First-principles data

Compound	Symmetry	System	Functional	Surface energy γ [J/m2]
N5Sc4Y	I4/m	(100) surface plane, t_film = 7.2 Å	PET-MAD-S 1.6+D3(BJ) (machine-learned potential)	2.1